Simulation summary

| Formula | Symmetry | Case | Method | Remark | Distance from the Co atom to its nearest neighbour, Ge (charge +1) [Å] |
|---|---|---|---|---|---|
| diamond-cubic germanium | Fd-3m, #227 | Co interstitial ($\mathrm{Co_{i}}$) | DFT-HSE06 | this charge state isn't settled | 2.47 |